PuI4 in P-1
functional: r2SCAN+rVV10
mean Bader charge (Pu): 1.82 e
mean Bader charge (I): -0.45 e

Ca2Cu6As5 in I4/mmm
functional: DFT (r2SCAN)
mean Bader charge (Ca): 1.44 e
mean Bader charge (Cu): 0.17 e
mean Bader charge (As): -0.78 e

Hf8AgZn3 in P4/mmm
functional: DFT (r2SCAN)
mean Bader charge (Ag): -1.19 e
mean Bader charge (Zn): -1.15 e

Ba4SnP in P4/mmm
functional: DFT (r2SCAN)
mean Bader charge (Ba): 1.12 e
mean Bader charge (Sn): -2.42 e
mean Bader charge (P): -2.07 e

VMoGaC in P-3m1
functional: DFT (r2SCAN)
mean Bader charge (V): 1.24 e
mean Bader charge (Mo): 0.80 e
mean Bader charge (Ga): -0.41 e
mean Bader charge (C): -1.62 e

yttrium diselenide (YSe2) in Immm
functional: r2SCAN+rVV10
mean Bader charge (Y): 1.94 e
mean Bader charge (Se): -0.97 e

Sr2HfTe4 in Pbam
functional: r2SCAN+rVV10
mean Bader charge (Sr): 1.47 e
mean Bader charge (Hf): 1.92 e
mean Bader charge (Te): -1.22 e

Na4BaPd3F12 in Im-3
functional: DFT (r2SCAN)
mean Bader charge (Na): 0.90 e
mean Bader charge (Ba): 1.74 e
mean Bader charge (Pd): 1.13 e
mean Bader charge (F): -0.73 e

AgAu5Bi in P4/mmm
functional: DFT (r2SCAN)
mean Bader charge (Ag): 0.31 e
mean Bader charge (Au): -0.19 e
mean Bader charge (Bi): 0.66 e

KSnAsS5 in Pbam
functional: r2SCAN+rVV10
mean Bader charge (K): 0.85 e
mean Bader charge (Sn): 1.63 e
mean Bader charge (As): 0.87 e
mean Bader charge (S): -0.67 e

TlMgMnTe3 in P2_1/m
functional: r2SCAN+rVV10
mean Bader charge (Tl): 0.50 e
mean Bader charge (Mg): 1.60 e
mean Bader charge (Mn): 0.93 e
mean Bader charge (Te): -1.01 e

Mg3Ru2IrSn3 in P-62m
functional: DFT (r2SCAN)
mean Bader charge (Mg): 1.58 e
mean Bader charge (Ru): -1.18 e
mean Bader charge (Ir): -2.33 e
mean Bader charge (Sn): -0.02 e

Ag2SnGeSe4 in Pmn2_1
functional: r2SCAN+rVV10
mean Bader charge (Ag): 0.34 e
mean Bader charge (Sn): 0.96 e
mean Bader charge (Ge): 1.00 e
mean Bader charge (Se): -0.66 e

CmTiO4 in P2/c
functional: DFT (r2SCAN)
mean Bader charge (Cm): 2.34 e
mean Bader charge (Ti): 2.33 e
mean Bader charge (O): -1.17 e

C12H10CdN2O8 in P2/c
functional: r2SCAN+rVV10
mean Bader charge (N): -0.68 e
mean Bader charge (H): 0.34 e
mean Bader charge (Cd): 1.38 e
mean Bader charge (C): 0.45 e
mean Bader charge (O): -1.10 e

BaAg2SiSe2S2 in C2
functional: r2SCAN+rVV10
mean Bader charge (Ag): 0.34 e
mean Bader charge (Ba): 1.50 e
mean Bader charge (Si): 2.48 e
mean Bader charge (Se): -1.09 e
mean Bader charge (S): -1.24 e